Calculated properties

With RPBE on r2SCAN+rVV10 geometries, we obtain for a hexagonal wurtzite Al0.67Sc0.33N(0001) slab between the Ir-terminated (001) surfaces of two IrAl electrodes shorted together (8 cation planes thick, ordered alloy with zigzag chains of the rarer cation, CsCl-type IrAl strained to fit the film, abrupt single-domain model, polarized from bottom to top, with one N moved from the film's outermost layer into the electrode at the top interface, one per 83 Å², neutral cell) (remark: not checked against measurements; the electrode is strained by up to 5.7%) an energy to move that N into the electrode of 2.76 eV. Calculations on an O atom (neighbours Zn at 2.03 Å (which has 5 O), In at 2.08 Å (6 O), Zn at 2.08 Å (4 O), In at 2.10 Å (4 O); 3.17 Å from the defect) at an O vacancy holding one H (charge -1; as H on metal; the missing O was bonded to 1 In, 1 Ga and 1 Zn; nearest metals Ga at 1.5 Å, In at 1.9 Å, Zn at 2.4 Å, Ga at 3.4 Å and Ga at 3.6 Å) in non-crystalline In–Ga–Zn oxide with [In]:[Ga]:[Zn] = 2:1:1 with r2SCAN ΔSCF (remark: not checked against measurements; a learned potential made the glass; it may ionize in a larger cell; metals trap two of the electrons, and in HSE06 such forms are almost never as stable as charge +1; without the cell's charged background, about 0.2 eV higher per unit of positive charge) yield a core-level O 1s binding-energy shift (relative to its element's mean in the defect-free film) of 0.17 eV. Calculations on a defect pair of a substitutional Al impurity at the La site and a vacant La site in hexagonal La2O3 (in the q = -3 charge state) with DFT-r2SCAN (remark: such values missed their lab check, which had only other elements) yield an initial-state La 3d binding-energy shift from the perfect crystal (mean over 2 atoms 3.2 Å from the defect's centre) of -0.33 eV and an initial-state La 3d binding-energy shift from the perfect crystal (one atom 5.9 Å from the defect's centre) of -0.57 eV. Calculations on a 4-atom Au cluster on monolayer 1T-PtSe2 (unreacted with the surface) with DFT-PBEsol (remark: the same calculation in r2SCAN+rVV10 missed its lab check) yield an energy of the heaped or upright form less the flat-lying form of -0.34 eV. With DFT-PBEsol, we obtain for (Sc, V) co-doped monoclinic ZrO2 (P21/c) with 9.38% Sc and 9.38% V on the cation sites (zero stress, one Zr26Sc3V3O64 special quasirandom structure (SQS)) (remark: not checked against measurements) an energy relative to the polar Pca21 phase of -38.9 meV per formula unit. With DFT-HSE06, we obtain for a defect pair of a substitutional Al impurity at the Hf site and a substitutional Ta impurity at the Hf site in m-HfO2 (charge -1, spin 1/2, about C1 symmetry, nucleus: Al with 6 O at 1.85 to 2.10 Å, part of the defect, 3.76 Å from the atom with the most spin) a quadrupole coupling eQVzz/h of ²⁷Al of -2.82 MHz, a field-gradient asymmetry η of 0.64 and a net spin on the atom (in its Voronoi cell) of 0.001 electrons. Calculations on Pd on Y's site in YAG (Y3Al5O12) (Ia-3d) with DFT-HSE06 yield a zero phonon line (electron capture at charge 0) of 3.95 eV, a relaxation energy (electron capture at charge 0) of 1.53 eV, a mean phonon energy (electron capture at charge 0) of 58 meV, a classical barrier to nonradiative capture (electron capture at charge 0) of 0.95 eV, an emission peak if radiative (electron capture at charge 0) of 2.41 eV and an emission width at 300 K (electron capture at charge 0) of 0.78 eV. Calculations on the aqueous-phase reaction between HOCl and Ge(OH)3(GeH3) forming HCl and Ge(OH)3(OGeH3) (undissociated solutes at 1 mol L⁻¹ in pure water, no explicit solvent molecules) with PBE0-D3(BJ)/SMD//B3LYP-D4 (remark: checked against only a few measurements) yield a Gibbs energy of reaction at 25 °C of -265.1 kJ/mol. Calculations on *Hf(NH2)F2 → *Hf(NH2)F + *F on the Hf/N-terminated HfN(100) facet with harmonic transition-state theory on r2SCAN+rVV10//rev-vdW-DF2 (remark: the same calculation in rev-vdW-DF2 missed its lab check on barriers) yield a log10 of the forward rate constant in s⁻¹ (200 °C) of 2.3, a log10 of the forward rate constant in s⁻¹ (300 °C) of 4.0, a log10 of the forward rate constant in s⁻¹ (400 °C) of 5.2 and a log10 of the backward rate constant in s⁻¹ (300 °C, per site at unit coverages) of 5.3. With harmonic transition-state theory on optB88-vdW//rev-vdW-DF2, we obtain for the reaction Ru(C2H5)Cp(CO)2* → Ru(C2H4)Cp(CO)2* + H* on Ru(10-15) precovered with 8.9 CO per nm² (1.69 nm² cell) (remark: the same calculation in rev-vdW-DF2 missed its lab check on clean surfaces' barriers; any barrier to entering the layer is left out; may be too fast, as any rise to the separated fragments isn't counted) a log10 of the reaction probability per collision from the gas (300 °C, if the layer doesn't block it) of -0.1. Calculations on a substitutional Sr impurity at the Nb site in ζ-Nb2O5 with r2SCAN with HSE06 band edges (remark: a charge may not be stable; the host's gap is unsure; the carriers probably lie mostly on the host's atoms) yield a transition level above valence band (+1/0) of 1.56 eV, a transition level below conduction band (+1/0) of 2.50 eV, a transition level above valence band (0/-1) of 1.70 eV and a transition level below conduction band (0/-1) of 2.36 eV. With DFT-HSE06, we obtain for a substitutional Bi impurity at the Ga site in Ga7AlAs8 (F-43m) (ordered compound, not a random alloy, Wyckoff site 4a, 4 × As at d_avg = 2.46 Å) (remark: spin-orbit coupling matters here, and is left out) a transition level above valence band (+2/+1) of 0.40 eV, a transition level below conduction band (+2/+1) of 1.08 eV, a transition level above valence band (+1/0) of 0.89 eV and a transition level below conduction band (+1/0) of 0.59 eV. With r2SCAN on r2SCAN+rVV10 geometries, we obtain for the reaction Ge-Ge + CH3OH → Ge-OCH3 + H-Ge of one molecule with one Ge-Ge bond in GeSe glass (mean from a sample of 3 typical bonds) (remark: barely checked against measurements; a learned potential made the glass; probably about 0.2 eV too low, to judge by coupled cluster on molecules; many such bonds gave no path; at some sites the attacked bond doesn't fully break; at some sites it includes a lasting rearrangement of the glass) a transition-state energy (relative to the free gas and the empty glass) of 2.41 eV. With PBE0-D3(BJ)/SMD//B3LYP-D4, we obtain for the aqueous cleavage of the Si-O bond of Si(OH)2-O in the ring Si(OH)2O(SiH2O) (a cluster model of strained SiO2) by HF2⁻ with NH4⁺ (associative route in 1 M pre-associated etchant with 3 extra explicit solvent waters) (remark: this method missed its lab check; the change with temperature is unreliable) a log10 of the Eyring rate per bond in s⁻¹ (80 °C, 1 mol/L of preassociated etchant) of 7.3. Calculations on a defect pair of a substitutional C impurity at the N site and a substitutional Mg impurity at the Al site in wurtzite AlN (charge 0, spin 1, about Cs symmetry, nucleus: N with 4 Al at 1.87 to 1.92 Å, 3.11 Å from the atom with the most spin, mean of 2 alike) with DFT-HSE06 (remark: the ground state is unsure) yield a net p spin on the atom (in its PAW sphere) of 0.045 electrons. With r2SCAN+rVV10 on rescaled r2SCAN geometries, we obtain for diffusion of interstitial Cl in Hf (P6_3/mmc) (remark: not checked against measurements) a migration barrier for diffusion in three dimensions (without zero-point energy) of 2.23 eV and a migration barrier for diffusion in three dimensions (with zero-point energy from r2SCAN) of 2.21 eV. With HSE06 on r2SCAN geometries, we obtain for an O atom (bonded to 3 In and 1 Ga; 3.35 Å from the defect) at an O vacancy (charge +2; the missing O was bonded to 4 In; nearest metals In at 2.1 Å, In at 2.2 Å, In at 2.4 Å, In at 2.7 Å and In at 3.2 Å) in amorphous In-Ga oxide (In:Ga = 2:1) (remark: such values missed their lab check; a learned potential made the glass) a quadrupole coupling C_Q of ¹⁷O of 1.89 MHz. With DFT-r2SCAN, we obtain for a near-interface H_i at the GaN(0001)/HfO2 interface (1.2 Å into the GaN from interface 1, the Ga face, (0001), of GaN against HfO2, bonded to 1 N at charge +1, bonded to 1 Ga + 1 Hf at charge -1, Fermi level at the VBM of GaN, against H2 molecules) (remark: one site in one model; not checked against measurements) a formation energy (charge +1) of -0.46 eV. With RPBE//rev-vdW-DF2, we obtain for the reaction CC(O)CCHO* + O* → CC(O)CCO* + OH* on Ir(100) (remark: not checked against measurements) a reaction energy (each species adsorbed separately) of -0.15 eV. With transition-state theory with Eckart tunneling on r2SCAN-D4//ωB97X-D3(BJ), we obtain for the formation of SiH(CH2CH3)2(N(CH3)2) and ZnH(C2H5) by gas-phase ligand metathesis of SiH2(CH2CH3)(N(CH3)2) with Zn(C2H5)2 (remark: not checked against measurements) a log10 of the rate constant in cm³ molecule⁻¹ s⁻¹ (100 °C, high-pressure limit) of -27.3, a log10 of the rate constant in cm³ molecule⁻¹ s⁻¹ (200 °C, high-pressure limit) of -25.1, a log10 of the rate constant in cm³ molecule⁻¹ s⁻¹ (300 °C, high-pressure limit) of -23.6 and a log10 of the rate constant in cm³ molecule⁻¹ s⁻¹ (400 °C, high-pressure limit) of -22.6. With r2SCAN+rVV10, we obtain for the band of the O-H stretch of weakly hydrogen-bonded OH bonded to Si (2 modes per cell) at the reacting site after the step In-O-H* + HfCl4 → In-O-HfCl3* + HCl (earlier: InMe3 binds at O-H and loses Me as CH4, then H2O replaces the grafted group's Me with OH, releasing CH4 (twice)) on OH-terminated α-cristobalite SiO2(101) with 4.9 single Si-OH groups per nm² (A_cell = 1.6 nm²) (remark: such values missed their lab check in r2SCAN+rVV10; the product may have lower forms; rough for a hydrogen-bonded group) an anharmonic wavenumber (Morse estimate) of 3569 cm-1. Calculations on a Ga atom (neighbours O at 1.84, 1.85 and 1.89 Å; H at 1.53 Å; nearest metal In at 3.00 Å; 1.53 Å from the defect) at interstitial H (charge -1; as H on metal; nearest metals Ga at 1.5 Å, In at 2.3 Å, Ga at 3.4 Å, Ga at 3.7 Å and Zn at 3.8 Å) in non-crystalline In–Ga–Zn oxide with [In]:[Ga]:[Zn] = 3:2:1 with DFT-r2SCAN (remark: such values missed their lab check; a learned potential made the glass; usually not the lowest form at this charge; includes a lasting rearrangement of the glass) yield a quadrupole coupling C_Q of ⁷¹Ga of -29.9 MHz and a field-gradient asymmetry η of 0.13. With r2SCAN-D4//ωB97X-D3(BJ), we obtain for the product complex of the gas-phase abstraction Sc(N(CH3)2)3 + NH2 → Sc(CH3NCH2)(N(CH3)2)2 + NH3 (spin-1/2 state) (remark: not checked against measurements) an enthalpy at 298 K relative to the separated reactants of -198.8 kJ/mol. Calculations on a Ti atom (bonded to 4 N at 2.08 to 2.12 Å; 2.1 Å from the defect's centre; 2.1 Å into the electrode from the electrode's other outer plane) at an N vacancy (4.2 Å into the electrode from the electrode's outer plane) in a stack of amorphous SiO2 film with TiN(001) top and bottom electrodes and 1.7 × 10¹⁴ cm⁻² of extra oxygen with DFT-r2SCAN (remark: one small model of the interface) yield a Bader charge of Ti (ground state) of 1.31 e.